formula; symmetry; system; functional; remark; formation energy [eV]
VCoSb (vanadium cobalt antimonide); F-43m; neutral missing Sb atom, 24-atom supercell, referenced to the pure elements; PBEsol; -; 3.3
Cd2SeTe; P-4m2; neutral missing Cd atom, 32-atom supercell, referenced to the pure elements; PBE+D3(BJ); doubtful: it includes the strain energy of another functional's geometry; 2.2
Nb2GaC MAX phase; P63/mmc; neutral Ga vacancy, 32-atom cell, from the pure elements; MACE-MPA-0 (machine-learned potential); -; 2.4
HfTiC2 (hafnium titanium carbide); R-3m; neutral Ti-on-Hf antisite defect, 28-atom supercell, referenced to the pure elements; PET-OMat-S (machine-learned potential); -; 0.3